Calculations on the (11-20) surface of Ga3Al2P4As [R3m] (5.9 Å film) with PBE yield an electron affinity χ of 4.96 eV.

Measurements on KI (Fm-3m) find an electron affinity of 1.2 eV. With PBE, we obtain for the (110) surface of KI (potassium iodide) [Pm-3m] (9.2 Å thick) an electron affinity χ of 2.01 eV.

Calculations on ordered MgS<sub>0.6</sub>Se<sub>0.4</sub>(010) surface [Cm] (4.1 Å thick) with PBE yield an electron affinity χ of 3.22 eV.

With PBE+D3(BJ), we obtain for a 2D sheet of SbGaSe<sub>2</sub>Te [R3m] (1L) (remark: doubtful) an electron affinity χ of 4.30 eV.

In the lab, Ta2O5 (phase not stated) shows an electron affinity of 3.2 eV. With PBEsol, we obtain for the (010) surface of Ta2O5 [Pmmn] (13.0 Å film) an electron affinity χ of 4.75 eV.

Experiment gives Al2O3 (phase not stated) an electron affinity of 1.92 eV. Calculations on the (11-20) surface of Al<sub>2</sub>O<sub>3</sub> (aluminum oxide) [R-3] (4.8 Å thick) with PBE yield an electron affinity χ of 3.51 eV.

With WC, we obtain for the (11-20) surface of In2NP [P3m1] (9.5 Å film) an electron affinity χ of 4.73 eV.

Calculations on a 2D sheet of Pt<sub>3</sub>Se<sub>4</sub>S<sub>2</sub> [R3] (2-layer slab) with PBE+D3(BJ) (remark: doubtful) yield an electron affinity χ of 4.37 eV.

Calculations on HfZr<sub>2</sub>S<sub>6</sub>(11-20) surface [P-3m1] (7.0 Å thick) with r²SCAN yield an electron affinity χ of 4.73 eV.

Calculations on ordered Cd<sub>0.75</sub>Hg<sub>0.25</sub>Te(010) surface [Cm] (6.9 Å thick) with PBEsol yield an electron affinity χ of 3.79 eV.

With r²SCAN, we obtain for a Mg3SSeTe(11-20) slab [P3m1, no. 156] (t_film = 6.4 Å) an electron affinity χ of 2.94 eV.

With BLYP, we obtain for a (11-20) film of CdHgTe2 (about 9 Å thick ({110} on the underlying cubic axes), with S for the outermost Te) an electron affinity χ of 4.41 eV.

Experimentally, the (110) surface of InSb (F-43m) has an electron affinity of 4.59 eV (single crystal, (110) face, photoelectric threshold minus gap). With PBE, we obtain for zincblende indium(III) antimonide(110) surface [F-43m] (11.7 Å thick) an electron affinity χ of 4.03 eV.

Calculations on Pb<sub>4</sub>SnS<sub>4</sub>Se(100) surface [I4mm] (4.3 Å thick) with PBE yield an electron affinity χ of 3.19 eV.

Calculations on MgZn<sub>2</sub>S<sub>2</sub>Se(11-20) surface [P3m1] (3.9 Å thick) with PBE0@PBE yield an electron affinity χ of 2.65 eV.

Calculations on ordered Ba<sub>0.5</sub>Sr<sub>0.5</sub>Cl<sub>2</sub>(101) surface [P4/mmm] (8.2 Å thick) with PBE yield an electron affinity χ of 1.82 eV.

With PBE, we obtain for the (010) surface of CuInSSe [Cc] (4.1 Å film) an electron affinity χ of 4.04 eV.

With PW91, we obtain for the (11-20) surface of GaAlP2 [P3m1] (5.8 Å film) an electron affinity χ of 4.45 eV.

With r²SCAN, we obtain for the (001) surface of Al4GeO8 [C2/m] (22.9 Å film) an electron affinity χ of 4.39 eV.

With PBE+D3(BJ), we obtain for a 2D sheet of Sb<sub>2</sub>Se<sub>2</sub>Te [R3m] (2-layer slab) (remark: doubtful) an electron affinity χ of 4.21 eV.

Calculations on ordered Ga<sub>0.4</sub>Al<sub>0.6</sub>P<sub>0.6</sub>As<sub>0.4</sub>(100) surface [Imm2] (5.9 Å thick) with LDA yield an electron affinity χ of 5.15 eV.

With HSEsol, we obtain for a (0001) film of AgCu3O2 (about 12 Å thick (on the ordered crystal's own axes), with Se for the outermost O) an electron affinity χ of 3.89 eV.

With HSE06, we obtain for the (010) surface of Zn2CdHg3Te6 [Cm] (20.1 Å film) an electron affinity χ of 4.14 eV.

Calculations on the (11-20) surface of GaAlPSb [R3m] (4.2 Å film) with LDA yield an electron affinity χ of 3.78 eV.

With PBE+D3(BJ), we obtain for a 2D sheet of LuVAs<sub>2</sub>Cl<sub>2</sub> [Pm] (2-layer slab) (remark: doubtful) an electron affinity χ of 5.00 eV.

Calculations on ordered ZnS<sub>0.5</sub>Se<sub>0.5</sub>(11-20) surface [R3m] (3.9 Å thick) with RPBE yield an electron affinity χ of 3.06 eV.

With LDA, we obtain for Ge<sub>2</sub>SbAuTe<sub>5</sub>(11-20) surface [P3m1] (4.2 Å thick) an electron affinity χ of 4.17 eV.

With RPBE, we obtain for ordered LiBiSe<sub>1.5</sub>S<sub>0.5</sub>(100) surface [Imm2] (14.0 Å thick) an electron affinity χ of 3.90 eV.

With PBEsol, we obtain for the (100) surface of ZrSiO<sub>4</sub> (zirconium orthosilicate) [I-4m2] (9.3 Å thick) an electron affinity χ of 2.64 eV.

With revPBE+D3(BJ), we obtain for InBAs<sub>2</sub>(11-20) surface [R3m] (3.8 Å thick) an electron affinity χ of 3.95 eV.

In experiments on In2O3 (Ia-3), the electron affinity is 4.5 eV. Calculations on the (0001) surface of corundum-type In2O3 [R-3c] (9.7 Å film) with HSE06 yield an electron affinity χ of 4.68 eV.

Calculations on a 2D sheet of ordered AlTe<sub>0.5</sub>S<sub>0.5</sub> with r²SCAN (remark: doubtful) yield an electron affinity χ of 3.71 eV.